Compound & Space group & Case & experimental value & Method & Remark & Result \\
\hline
tetragonal NbCuAl & I4mm & - & - & HSE06 & - & near-Fermi-level density of states (DOS, window half-width ≈ 0.4 eV) 0.297 states/eV per atom \\
Na2ZrTeO6 & R-3 & - & - & OFR2 & - & calculated bandgap 3.13 eV \\
ZrPd2In & Fm-3m & (110) surface, 9.2 Å film & - & PBEsol & - & surface formation energy 1.52 J m-2 \\
Ti5In4Al & P4/mmm & (101) surface, 11.6 Å film & - & PBEsol & - & near-Fermi-level density of states (DOS, window half-width ≈ 0.2 eV) 0.921 states/eV per atom \\
tetragonal Zr$_2$Rh$_2$Au & P4/mbm & - & - & r2SCAN-L & doubtful: it includes the strain energy of another functional's geometry & E$_f$ -0.69 eV per atom \\
Na2Li2CaBi2 & R-3m & Sn substituting for Bi, 1 in 8 & - & rev-vdW-DF2 & doubtful: it includes the strain energy of another functional's geometry & substitution energy E$_{sub}$ 0.97 eV \\
n = 2 Ruddlesden–Popper Sr$_3$Ti$_2$O$_7$ & - & Ni dopant on a Ti site (Ni$_\text{Ti}$), 1 in every 4 substituted & undoped Sr3Ti2O7 (layered perovskite, I4/mmm): band gap 3.2 eV & HSE06 & doubtful & calculated largest E$_g$ near the Fermi energy 1.631 eV \\
orthorhombic Hf$_6$Zr$_2$CN$_7$ & Pmmm & - & - & LDA & - & near-Fermi-level density of states (DOS, window half-width ≈ 0.4 eV) 0.271 states/eV per atom \\
Zr3TaSe8 & - & P substituting for Se (site 4 of 4) in a sheet, 6.25% P & - & LDA & doubtful & vacuum work function 5.36 eV \\
monoclinic In$_2$Au$_2$Sn & P2$_1$/m & (0 1 0) slab, slab thickness = 7.1 Å & - & r2SCAN & - & vacuum work function 4.41 eV \\
orthorhombic Mg$_6$ZnGa & Amm2 & In dopant on a Ga site (In$_\text{Ga}$), 1 in every 8 substituted & - & r2SCAN+D3(BJ)+SOC & - & near-Fermi-level density of states (DOS, window half-width ≈ 0.4 eV) 0.352 states/eV per atom \\
rhombohedral Pt$_3$Ag$_2$ & R$\bar{3}$m & (10$\bar{1}$1) slab, slab thickness = 9.6 Å & - & r2SCAN+SOC & - & near-Fermi-level density of states (DOS, window half-width ≈ 0.2 eV) 0.866 states/eV per atom \\